| Crystal | Symmetry | Case | Functional | Remark | Result |
|---|---|---|---|---|---|
| vanadium disilicide (VSi$_{2}$) | P6$_{2}$22, #180 | (10$\bar{1}$3) surface plane, outer planes as cut: Si/V2/Si/Si2 at depths of 0.0/0.3/0.7/1.0 Å | r²SCAN+rVV10//rev-vdW-DF2 | not checked against measurements | surface energy γ (at mid-range chemical potentials) 3.06 J/m2 |
| the gas-phase reaction Si(CH3)3(N(CH3)2) + SiH3OH → Si(CH3)3(OSiH3) + HN(CH3)2 | - | second reactant: a molecular model of a lone silanol, in its smallest model; surface modeled: silica | transition-state theory with Eckart tunneling on PW6B95-D3(BJ)//ωB97X-D3(BJ) | not checked against measurements | log10 k at 100 °C (high-pressure limit, k in cm³ molecule⁻¹ s⁻¹) -22.1; log10 k at 200 °C (high-pressure limit, k in cm³ molecule⁻¹ s⁻¹) -20.7; log10 k at 300 °C (high-pressure limit, k in cm³ molecule⁻¹ s⁻¹) -19.9; log10 k at 400 °C (high-pressure limit, k in cm³ molecule⁻¹ s⁻¹) -19.2 |
| theta-aluminum oxide | - | F substitutional on O, charge 0, spin 1/2, on the O site with 3 Al at a mean 1.79 Å, about Cs symmetry, nucleus: Al with 6 O at 1.84 to 2.01 Å, 3.23 Å from the atom with the most spin, mean of 2 alike | r²SCAN on HSE06 geometries | this charge is never the stable one; the isotropic part lacks core polarization | ²⁷Al isotropic hyperfine coupling constant 31.1 MHz; ²⁷Al dipolar hyperfine coupling b (A$_{∥}$ = a$_{iso}$ + 2b) 1.41 MHz |
| hydroxylated (001) surface of monoclinic HfO$_{2}$ with 7.6 bridging OH groups per nm² | - | band of the bend of OH bonded to two Hf (the 3rd highest in wavenumber of 3 such; 2 modes per cell) at the reacting site after the step O-H* + SiMe3(NMe2) → O-SiMe3* + HNMe2, 1.1 nm² surface cell | rev-vdW-DF2 | not checked against measurements; the product may have lower forms | infrared intensity per cell for polarization perpendicular to the surface 7.5 km/mol |
| anatase titania | - | Al substitutional on Ti, charge 0, spin 1/2, about Cs symmetry, nucleus: Ti with 6 O at 1.84 to 2.07 Å, 2.07 Å from the atom with the most spin | r²SCAN on HSE06 geometries | a lower, rearranged state exists | C$_{Q}$(⁴⁷Ti) 17.5 MHz; Voronoi spin population of the atom -0.025 electrons |
| antiparallel (AP) bilayer HfS$_{2}$ at 50% of the sliding displacement from AbC/AcB to AbC/BaC | - | compressive normal stress of 4 GPa across the layers, letters run bottom to top, capital letters denote anions | HSE06-D3(BJ) on r²SCAN+rVV10 geometries | not checked against measurements; sensitive to the layer spacing, which this method didn't relax | stacking energy (enthalpy) referenced to AbC AcB 40.78 meV per unit cell |
| O-deficient orthorhombic Pca2_1 HfO$_{2}$ with uncompensated vacancies on 1.56% of the O sites | - | single-domain (001)-oriented film, 0% biaxial strain, Hf$_{32}$O$_{63}$ supercell, axis 1 along the long axis, axis 3 along the polarization referenced to fluorite | DFT (PBEsol) | not checked against measurements | effective piezoelectric coefficient d$_{33}$,f of a clamped film along the film normal -3.88 pm/V |
| Cl-terminated Si(111) (one Cl per top-layer Si atom) | - | Al atom (in C2H6Al; bonded to 2 C, and to Cl of the surface) of reacted AlMe3 (split into C2H6AlCl (with Cl from the slab, with no bond to the surface) and CH3 (on Si)), surface concentration Γ = 0.87 nm⁻² | PBEsol ΔSCF on r²SCAN+rVV10 geometries | its lab check passed, but had no case like this; its calibration, in a metal, may not carry over; other products may be lower | aluminum 2p3/2 ionisation energy referred to the adsorbate-free surface's vacuum level after calibration against a single measured line 79.12 eV |
| nickel monoaluminide (NiAl) | Pm$\bar{3}$m, #221 | freestanding NW (wire axis ∥ [100], D = 1.29 nm), wire stoichiometry Al$_{16}$Ni$_{16}$, 32 atoms in the 1D unit cell | DFT (r2SCAN) | - | density of states at the Fermi level 0.475 states/(eV atom) |
| gaseous IrBr2 | - | name: iridium dibromide | binary-encounter-Bethe (BEB) theory on Hartree-Fock orbitals with an ωB97M-V threshold | not checked against measurements; Hartree-Fock's electronic state may differ from DFT's | Maxwellian-averaged ionization rate coefficient at an electron temperature of 2 eV 3e-16 m³/s; Maxwellian-averaged ionization rate coefficient at an electron temperature of 3 eV 2.7e-15 m³/s; Maxwellian-averaged ionization rate coefficient at an electron temperature of 5 eV 1.8e-14 m³/s; Maxwellian-averaged ionization rate coefficient at an electron temperature of 10 eV 9.3e-14 m³/s |
| gas-phase dissociative electron attachment e⁻ + BCl(NMe2) → BCl⁻ + NMe2 | - | - | ωB97M-V//ωB97X-D3(BJ) | not checked against measurements | E$_{th}$ (thermochemical, 0 K) 3.69 eV |
| RuH2(PF3)4 adsorbed on Al-terminated RuAl(100) | - | - | detailed balance with unit sticking on optB88-vdW//rev-vdW-DF2 | the same calculation in rev-vdW-DF2 missed its lab check on binding energies; some starts fell apart, so it may be short-lived | base-10 logarithm of the desorption rate constant in s⁻¹ at 200 °C 9.5; base-10 logarithm of the desorption rate constant in s⁻¹ at 300 °C 10.9; base-10 logarithm of the desorption rate constant in s⁻¹ at 400 °C 11.9 |